monoclinic HfO$_{2}$ (P2$_{1}$/c), Ba$_\text{Hf}$–Sn$_\text{Hf}$ center, charge -2, atom: Ba with 7 O at 2.39 to 2.65 Å, part of the defect by PBEsol ΔSCF on r2SCAN geometries (remark: such values missed their lab check, which had only other elements) => ΔE$_{B}$(Ba 3d) relative to Ba_Hf (q = -2) 0.13 eV